Calculated properties

Q: What does r2SCAN meta-GGA give for the Hf-Ir-Al compound Hf2IrAl5 (C2/m)?
A: The density of states within about 0.2 eV of the Fermi level is 0.400 states/eV per atom.

Q: What does rigid-ion Morse (force field) give for cubic CaSiO3 perovskite (Pm-3m) (-3% uniaxial strain along [001])?
A: The energy relative to the unstrained cell is 4.198 meV/atom and the uniaxial stress, positive in tension is -4.724 GPa.